Computed values

formula & symmetry & theory & remark & energy of mixing from Cu5Co3Ni6 and Cu5Pt3Ni6 in the Cm structure [meV/atom] \\
\hline
Cu$_{5}$Co$_{2}$PtNi$_{6}$ & Cm & PET-OMat-S (machine-learned potential) & doubtful: the cell and its end members may not have kept one structure & 11.53 \\